DFT results

zinc blende AlN with Li on 2.08% of the cation sites and Ti on 4.17% of the cation sites, stress-free, one quasi-random Al45Ti2LiN48 cell; LDA (remark: the same calculation in HSE06 missed its lab check); theoretical VBM–CBM gap (counting any defect levels) 1.51 eV
ZnO, layered hexagonal, buckling suppressed by constraint, La dopant on 8.33% and compensating V_cation on 4.17% of cation sites, cell and ions relaxed to zero stress, single Zn42La4O48 SQS cell; HSE06 on r²SCAN+rVV10 geometries (remark: this method missed its lab check); theoretical VBM–CBM gap (counting any defect levels) 2.59 eV
perovskite BaTiO3 with 1 K for Ba and 1 Nb for Ti in 8 formula units, one quasi-random cell, stress-free, space group Cm; HSE06 on r²SCAN+rVV10 geometries (remark: not checked against measurements); theoretical VBM–CBM gap 3.59 eV
PtSSe (Se/Pt/S, bottom to top) atop monolayer ZrS2, AbC AcB stacking, atomic planes listed from the bottom, A/B/C for anions, layers strained to share one in-plane unit cell; optB86b-vdW (remark: not checked against measurements); theoretical VBM–CBM gap 0.37 eV